* Tc3Si2Te6 in P-31c: r2SCAN meta-GGA (remark: doubtful: a missing or small moment may come from starting with too little spin, or none) ⟨d⟩ from the Tc site to its 6 NNs 2.702 Å